{"compound": "CaAg2SnTe4", "space_group": "I-42m", "method": "PBEsol+D3", "m_e* [m0]": 0.12}
{"compound": "In2Ga3P5", "space_group": "Imm2", "method": "mBEEF", "m_e* [m0]": 0.11}
{"compound": "tetragonal SnO2", "space_group": "I4/m", "lab value": "SnO2 (P42/mnm): electron mass = 0.3 m_e (density-of-states)", "method": "optPBE-vdW", "m_e* [m0]": 0.30}
{"compound": "NaMgScI6", "space_group": "P312", "method": "AM05", "remark": "doubtful", "m_e* [m0]": 1.55}